Computed values

Within PBEsol, a neutral vacant aluminum site (Va(Al)) (site 2 of 4) in Ga₂Al₄AsSb₅ (space group P3m1) (36-atom simulation cell) (remark: doubtful) is found to have a total spin moment per cell of 0.277 μB and a largest local magnetic moment (spin contribution) of 0.037 μB.
The (001) surface of TiPt4 (space group Imma) (14.0 Å film) was studied in vdW-DF-cx, where its work function equals 4.74 eV.